formula & symmetry & case & method & remark & result \\
\hline
silicon carbodiimide nitride & Aea2 & Na interstitial & DD-RSH-CAM & a lower state may be missing; the carriers may be the host's own; a further charge may be stable; this method missed its lab check & max. stable charge state q 1 e; lowest value of q among the stable charge states 0.00 e \\
ferroelectric lithium metatantalate & - & P interstitial & HSE06 hybrid DFT & a lower state may be missing; this method missed its lab check & max. stable charge state q 5 e; lowest value of q among the stable charge states -3 e \\
zinc-blende InAs & F-43m & Li on In's site & r2SCAN+rVV10 with HSE06 band edges & a further charge may be stable; this method missed its lab check & max. stable charge state q 0.00 e; lowest value of q among the stable charge states -2 e \\
C & Fd-3m & interstitial Ru & HSE06 hybrid DFT & a lower state may be missing; this method missed its lab check & max. stable charge state q 2 e; lowest value of q among the stable charge states -1 e \\
ScAl₇N₈ & Cm & Hf at the Sc position, an ordered alloy & HSE06 hybrid DFT & a further charge may be stable; this method missed its lab check & max. stable charge state q 1 e; lowest value of q among the stable charge states 0.00 e \\
elemental silicon & - & substitutional Pd & DD-RSH-CAM & a further charge may be stable & max. stable charge state q 0.00 e; lowest value of q among the stable charge states -1 e \\
lead zirconate titanate 50/50 & R3m & C at the O position, on the 9b site with 1 Zr + 1 Ti + 1 Pb neighbours at a mean 2.19 Å & DD-RSH-CAM & - & max. stable charge state q 6 e; lowest value of q among the stable charge states -2 e \\
h-boron nitride & P6₃/mmc & Ir at the B position & HSE06 hybrid DFT & a charge may not be stable & max. stable charge state q 2 e \\
beta-trisilicon tetranitride & P6₃/m & Br at the N position, on the 2c site with 3 Si neighbours at a mean 1.73 Å & HSE06 hybrid DFT & a further charge may be stable & max. stable charge state q 2 e; lowest value of q among the stable charge states 0.00 e \\
baddeleyite-type hafnium(IV) oxide & - & H interstitial & r2SCAN with HSE06 band edges & a lower state may be missing & max. stable charge state q 1 e; lowest value of q among the stable charge states -1 e \\
aluminium antimonide & - & P interstitial & r2SCAN+rVV10 with HSE06 band edges & a lower state may be missing & max. stable charge state q 1 e; lowest value of q among the stable charge states -1 e \\
zinc monoxide & - & Br at the O position & r2SCAN with HSE06 band edges & a further charge may be stable; this method missed its lab check & max. stable charge state q 1 e; lowest value of q among the stable charge states 0.00 e \\